DFT results

Within PBE0-D3(BJ)/SMD//B3LYP-D4 with 12 explicit outer waters, [Hf(OH)6]²⁻ + HF ⇌ [HfF(OH)5]²⁻ + H2O in water (remark: not checked against measurements, and ωB97M-V/SMD's mean absolute error on binding constants is 1.8 log units; a structure keeps a stray imaginary mode) is found to have a log10 of the equilibrium constant at 25 °C of 8.9.
a stack of amorphous HfO2 between TiN(111) electrodes with 5.2 more O per nm² was studied in HSE06 (remark: one small model of the interface; run without spin), where its number of Bader electrons gained by the electrode per interface area equals -10.43 per nm².